PET-OMat-S (machine-learned potential) predicts that neutral antisite copper on the platinum sublattice in L11 PtCu (space group #166) (supercell size: 32 atoms, chemical potential limit: Cu-rich) has an E_f of 0.01 eV.